At the HSE level, the Ge–vacancy complex (Ge_{Al}–V_{O}) in alpha-alumina (R-3c, rhombohedral) (remark: Ge_Al–v_O can rearrange into a lower defect) shows a (3+/1+) CTL above the VBM of 2.33 eV, a (3+/1+) CTL below the CBM of 5.78 eV, a (1+/0) CTL above the VBM of 5.70 eV, a (1+/0) CTL below the CBM of 2.41 eV, a (0/1−) CTL above the VBM of 6.00 eV and a (0/1−) CTL below the CBM of 2.11 eV.